DFT results

When interstitial silicon (Siᵢ) in tetragonal GaAlSb₂ in P-4m2 (alloy with ordered site occupancies) is calculated with DD-RSH-CAM, the shortest Si–Ga bond length, q = 0 is 2.35 Å, the shortest Si–Ga bond length, q = -1 is 2.37 Å and the shortest Si–Ga bond length, q = -2 is 2.34 Å.